Crystal, Space group, Case, Functional, Remark, Result
SiHF3/Ir(111), -, -, detailed balance with unit sticking on optB88-vdW//rev-vdW-DF2, the same calculation in rev-vdW-DF2 missed its lab check on binding energies, log10(kd/s⁻¹) for desorption at 200 °C 12.5; log10(kd/s⁻¹) for desorption at 300 °C 12.8; log10(kd/s⁻¹) for desorption at 400 °C 13.0
F-covered amorphous SiO2 (4.1 F atoms/nm²), -, "ligand transfer F* + SiCl4 → Cl* + SiFCl3, which hands Cl to a top Si atom (originally bonded to 3 O and 1 F), 1.45 nm² cell", rev-vdW-DF2//r2SCAN+rVV10, r2SCAN+rVV10 missed its lab check on barriers; one patch of a glass that a learned potential made, "barrier height measured from the adsorbed state 2.05 eV; saddle-point energy relative to the separated reactants 1.60 eV; reverse barrier height referenced to the adsorbed products 1.51 eV; overall barrier height with desorption, max(Ej − Ei) for state j after state i 2.05 eV"
"bare NiSi(010), in the setting Pnma, whose b is the shortest axis versus amorphous SiO2 with 4.1 OH per nm²", -, "initial uptake of HfCl4 after the inhibitor butanethiol (100 Pa; a full layer wherever it stays), precursor at 10 Pa", transition-state theory on r2SCAN+rVV10 (no better than guessing on published processes), "this method missed its lab check on sticking probabilities; first steps on ideal surfaces, not a film's selectivity; one patch of a glass that a learned potential made; the slab has a lower form; this approach missed its lab check on selectivity; uptake on NiSi(010) may be too low", "decades of uptake selectivity, NiSi(010) over SiO2, at 150 °C -7.7"
CCH2CH2CCCH2CHC* → CCH2CH2CCCHCHC* + H* on Ru(0001), -, -, harmonic transition-state theory on rev-vdW-DF2, this method missed its lab check on barriers, log10 of the forward rate constant in s⁻¹ at 200 °C 7.8; log10 of the forward rate constant in s⁻¹ at 300 °C 8.8; log10 of the forward rate constant in s⁻¹ at 400 °C 9.5; base-10 logarithm of the per-site reverse rate constant in s⁻¹ at 300 °C and unit coverages 6.0
gaseous SnMe3Ph, -, name: trimethyl(phenyl)tin, B2GP-PLYP-D3(BJ)//ωB97X-D3(BJ), not checked against measurements, vertical IE 8.85 eV; first adiabatic ionization energy 8.41 eV
gaseous WOF4(AsH3), -, name: (arsine)tetrafluorooxotungsten, binary-encounter-Bethe (BEB) theory on Hartree-Fock orbitals with an ωB97M-V threshold, not checked against measurements; Hartree-Fock's electronic state may differ from DFT's, maximum total electron-impact ionization cross section 12.2 Å²; incident electron energy at maximum ionization cross section 101 eV
silicon (100)-(2×1) with a single hydrogen on each dimer atom, -, "etch step (*Si)SiCl3 + HCl(g) → *SiH + SiCl4(g) (HCl breaking the last Si-Si back bond; once the site has reacted with 2 HCl), 1.18 nm² cell", HSE06-D3(BJ)//r2SCAN+rVV10, not checked against measurements; includes a rearrangement after desorption; other bonds change too, product desorption energy -1.16 eV
amorphous oxide with a metal composition of In:Ga:Zn = 1:4:1, -, "Ga atom (bonded to 4 O; 3.33 Å from the defect) at an O vacancy holding one H (charge -1; as H on metal; the missing O was bonded to 3 Ga; nearest metals Ga at 1.8 Å, Ga at 2.2 Å, Ga at 2.4 Å, Ga at 2.8 Å and Zn at 3.2 Å)", HSE06 on r2SCAN geometries, "such values missed their lab check; a learned potential made the glass; it may ionize in a larger cell; metals trap two of the electrons, and in HSE06 such forms are almost never as stable as charge +1", ⁷¹Ga QCC (C_Q) -25.0 MHz
amorphous Al2O3 surface with an OH density of 7.2 nm⁻², -, "reaction O-H* + MoO2Br2 → O-MoO2Br* + HBr at a full inhibitor layer of acetic acid (bound by AcOH + OH* → C2H3O2* + H2O; 5.4 per nm²), 1.11 nm² cell", optB88-vdW//r2SCAN+rVV10, not checked against measurements; one patch of a glass that a learned potential made; the reference layer relaxed to a lower form; the slab has a lower form, "ΔE‡ relative to the separated reactants 0.80 eV; barrier height measured from the adsorbed state 1.69 eV; ETS(inhibited) − ETS(uninhibited), each at its best site 1.74 eV; E(separated products) − E(separated reactants) 0.98 eV"
gallium arsenide, F-43m, "O substituting for As at the Ga core of a 30° Shockley partial, Burgers vector 1/6⟨112⟩, line along ⟨110⟩, glide plane (111), core structure: glide set, with its core atoms paired along the line, one defect per 16.0 Å of line", DFT (r2SCAN), -, "nearest-neighbor distance of O at the dislocation core, charge state +1 1.94 Å; net atomic charge of O at the dislocation core from Löwdin population analysis, charge state +1 -0.68 e; distance of the lowest-energy site from the dislocation core centre, charge state +1 3.0 Å; excess Voronoi volume, in the undecorated dislocation core, of the lowest-energy site for defect charge +1 0.1 %"
Σ41 (338)[1-10] symmetric tilt grain boundary in bcc Ta, -, -, PBEsol + spin-orbit coupling + Landauer transport, the same calculation in r2SCAN missed its lab check; may depend on the cell's size, specific resistance 0.713 fΩ m²; electron reflection coefficient R (mean) 55.9 %; areal Landauer conductance 0.7842 ×10¹⁵ S/m²
[010](107) symmetric tilt grain boundary in C11b-type WSi2, -, -, RPBE, not checked against measurements, GB energy 2.080 J m-2
amorphous oxide of In and Ga in the atomic ratio 1:2, -, "In atom (neighbours O at 2.04, 2.07, 2.07 and 2.13 Å; nearest metal Ga at 3.23 Å; 4.82 Å from the defect) at an O vacancy holding two H (charge +1; as two H on metals; the missing O was bonded to 1 In and 2 Ga; nearest metals Ga at 1.8 Å, In at 2.4 Å, In at 3.1 Å, Ga at 3.3 Å and Ga at 3.4 Å)", DFT (r2SCAN), a learned potential made the glass; this form is never the stable one in HSE06, atomic s spin population ρs in the PAW sphere 0.001 electrons; α minus β p-electron population in the atom's PAW sphere 0.001 electrons; d-projected spin population within the atomic PAW sphere 0.000 electrons
As-site-doped InAs (F-43m) with 5.6×10²⁰ S atoms per cm³ (3.12% of that sublattice), -, "periodic array of neutral dopants, at the undoped r2SCAN+rVV10 lattice, no spin-orbit coupling", LAK on r2SCAN geometries, the same calculation in HSE06 missed its lab check; the sampled k-points may miss some valleys, Fermi energy measured from the top of the valence band 1.754 eV; optical band gap widening 1.273 eV; electron optical effective mass 0.258 mₑ; intraband plasma frequency 1.72 eV
amorphous InGaZnO4 (cooled at 270 K/ps), -, "O atom (bonded to 2 In and 1 Zn; 2.78 Å from the defect) at an O vacancy holding one H (charge +1; as H on metal; the missing O was bonded to 1 In, 1 Ga and 2 Zn; nearest metals Ga at 1.9 Å, In at 2.2 Å, Zn at 2.3 Å, Zn at 2.5 Å and Zn at 3.6 Å)", HSE06 on r2SCAN geometries, such values missed their lab check; a learned potential made the glass; includes a lasting rearrangement of the glass, ¹⁷O quadrupole coupling C_Q (eQV_zz/h) 5.73 MHz
bare Mo(110) slab, -, "C atom (bonded to 3 H and C) of intact adsorbed butanal, coverage 0.89 per nm²", r2SCAN ΔSCF on r2SCAN+rVV10 geometries, not checked against measurements; the hole is probably overscreened in this small cell, "core-level C 1s binding-energy shift (relative to C bonded to 3 H and C in gaseous butanal, after adding the adsorbate-free surface's work function) -1.06 eV; final-state (screening) part of the C 1s shift (relative to C bonded to 3 H and C in gaseous butanal, after adding the adsorbate-free surface's work function) -1.72 eV"
bare m-HfO2(001) surface, -, "ordered monolayer of the amine C8H19N (R-NH2 → RNH2*, R = octyl)", r2SCAN+rVV10 on rev-vdW-DF2 geometries, "this kind of calculation missed its lab check; at one density or more, includes a rearrangement of the surface", "energetically most favourable coverage on a per-molecule basis, of 2.53 and 3.79 2.53 molecules/nm²"
fcc calcium, Fm-3m, -, r2SCAN + Boltzmann transport, -, ρph(295 K) 6.03 μΩ cm; ρph(373 K) 7.61 μΩ cm; ρph(673 K) 13.3 μΩ cm
pseudomorphic W on bare TiC(100), -, 2 monolayers, r2SCAN+rVV10, -, "work function Φ 4.35 eV; d_min between first-ML atoms and substrate C 2.08 Å; atoms-in-molecules (AIM) charge per atom of the first layer 0.34 e; abs(μ_spin) per atom (Hirshfeld, top layer) 0.13 Bohr magnetons; surface-layer d-band centre with respect to the Fermi level 0.31 eV"
gaseous Sb(NH2), -, name: amidoantimony, ωB97M-V without VV10//ωB97X-D3(BJ), not checked against measurements; a ground state's spin is unsure, mean static electronic polarizability ⟨α⟩ 8.21 Å3
P42/nmc-phase ZrO2 whose cation sites are 3.12% La and whose anion sites are 1.56% Cl, -, "stress-free, one quasi-random Zr31LaO63Cl cell", r2SCAN+rVV10, "not checked against measurements; the tetragonal cell is distorted, and is tetragonal only on average", bulk modulus K (VRH) 165 GPa; shear modulus (Voigt–Reuss–Hill average) 50 GPa
gas-phase reaction SiHMe(OEt)2 + HF → SiMeF(OEt)2 + H2, -, -, PBE0-D3(BJ), -, "ΔH_rxn at 298 K -143.2 kJ mol⁻¹; reaction entropy change at 298 K, 1 bar -25 J/(mol K)"
NiRhAs, P4/nmm, r2SCAN structure, PBEsol + Boltzmann transport with a constant mean free path, not checked against measurements, "transverse orbital magnetoresistance Δρ/ρ at Bλ = 100 T nm (averaged over three axes) 1.2 %; transverse orbital magnetoresistance Δρ/ρ at Bλ = 1000 T nm (averaged over three axes) 42 %; orbital contribution to the longitudinal magnetoresistance at Bλ = 100 T nm, averaged over x, y and z 1.1 %; orbital contribution to the longitudinal magnetoresistance at Bλ = 1000 T nm, averaged over x, y and z 29 %"
gaseous Ga(C5Me5), -, -, PBE0-D3(BJ), -, Ga-C internuclear separation (center-ligand) 2.383 Å; intrinsic atomic orbital partial charge on the central gallium 0.23 e; Bader charge of the central Ga atom 0.46 e
baddeleyite (zirconium dioxide), -, "vacancy-mediated Ti diffusion on the Zr sublattice, path: the lowest for long-range travel along one line, charge -4", DFT (r2SCAN), a rival form or path lies close; not checked against measurements, "lowest principal component of the activation elastic dipole tensor, transition state minus the orientation average of the ground state (positive if the crystal expands) -6.0 eV; second-largest eigenvalue of the migration dipole tensor P_sad − ⟨Pgs⟩, ground state averaged over its orientations, positive sign for dilation 4.7 eV; highest principal value of the activation elastic dipole tensor (saddle point minus orientation-averaged ground state, positive for expansion) 9.4 eV"
outward N diffusion at Cu(111), -, "2.0 N atoms/nm², from its most stable site 2.15 to 4.3 Å deep to that up to 2.15 Å deep", RPBE on rescaled rev-vdW-DF2 geometries, -, "effective barrier for the overall process, ZPE not included 1.28 eV"
molybdenite (molybdenum disulphide), P6_3/mmc, "defect pair of N at the S position and a H interstitial (N_S–H_i), 2H polytype, at the measured lattice, charge 0, C3v symmetry, local vibrational mode: the 3rd highest of 5", DFT (r2SCAN), -, harmonic vibrational wavenumber 611 1/cm; harmonic frequency with the defect's H replaced by D 593 1/cm; harmonic frequency ω with nitrogen-15 substituted for the defect's nitrogen-14 atom 594 1/cm
Be-doped antipolar orthorhombic Pbca HfO2 with 6.25% Be on the cation sites and 3.12% charge-compensating O vacancies on the O sites, -, "stress-free, one quasi-random Hf30Be2O62 cell", r2SCAN+rVV10, -, average volume per cation 32.88 Å3
the gas-phase ion-pair formation e⁻ + Si(NMe2)3(NEtMe) → Si(NMe2)3⁻ + NEtMe⁺ (rearranged) + e⁻, -, -, r2SCAN-D4//ωB97X-D3(BJ), not checked against measurements, thermochemical threshold Eth(0 K) 8.29 eV
interstitial H near the interface of pseudomorphic Si0.75Ge0.25 on Si(001), -, "1.3 Å into the Si from interface 1, bonded to 2 Si at charge +1, bonded to 1 Si at charge -1", hybrid DFT (HSE06), one site in one model, "total spin magnetisation in charge state +1 0.00 Bohr magnetons; d(H–Si), shortest bond of the H atom, q = +1 1.591 Å; IAO charge of the H atom, charge state +1 -0.14 e"
adsorbate-free cubic-phase TaN(100) with structural distortion, -, "surface Ta atom (bonded to 5 N, and to C of the adsorbate; 0.7 Å below the adsorbate-free surface's top heavy atom) beside reacted SiMe3(NHSiMe3) (split into C3H10NSi (on Ta) and C3H9Si (on Ta)), coverage 0.65 per nm²", r2SCAN+rVV10, "the thin slab distorts; the surface is metastable, as it has a lower form; other products may be lower", minimum bond distance r_min(Ta–N) 2.14 Å; longest Ta–N bond length 2.32 Å; substrate–adsorbate bond distance d(Ta–C) 2.86 Å
gas-phase reaction B(NH2)(NMe2)2 → B(NMe2)2 + NH2, -, -, a collision-limit estimate on CCSD(T)//PBE0-D3(BJ), not checked against measurements, "upper-bound log10 k(p→∞) at 200 °C, with k in s⁻¹ -37.2; upper-bound log10 k(p→∞) at 300 °C, with k in s⁻¹ -27.4; upper-bound log10 k(p→∞) at 400 °C, with k in s⁻¹ -20.5"